Computed values

Within DFT (PBEsol), Bi4PbHg3Na2 [No. 123] is found to have a formation energy of -0.1 eV/atom. Measurements on ZrCl2 (phase not stated) find a formation enthalpy of -502 kJ/mol, or -1.734 eV/atom (298.15 K). 3R-ZrCl2 [R3m] was studied in vdW-DF-cx, where its formation energy equals -1.9 eV/atom. PrRe2B2 [Fddd] was studied in r2SCAN meta-GGA, where its formation energy equals -0.2 eV/atom. Within r2SCAN meta-GGA, ZrGe [Cmcm] is found to have a formation energy of -0.9 eV/atom. IrCoCeSi2 [No. 119] was studied in r2SCAN meta-GGA, where its formation energy equals -0.9 eV/atom. In the lab, SnLi (ζ) shows a formation enthalpy of -0.364 eV/atom. SnLi [No. 74] was studied in r2SCAN meta-GGA, where its formation energy equals -0.3 eV/atom. Within r2SCAN meta-GGA, NaPS2 [No. 15] is found to have a formation energy of -0.8 eV/atom. Na14F13 [No. 225] was studied in r2SCAN meta-GGA, where its formation energy equals -2.8 eV/atom. Within r2SCAN meta-GGA, InLiSe2 [No. 166] is found to have a formation energy of -1.0 eV/atom. Within r²SCAN+D3, Bi2IBr [No. 12] is found to have a formation energy of -0.4 eV/atom. ScCl2 [No. 164] was studied in DFT (PBEsol), where its formation energy equals -2.0 eV/atom. Within r²SCAN+rVV10, Cr3Tl2RbO12 [No. 147] is found to have a formation energy of -1.6 eV/atom.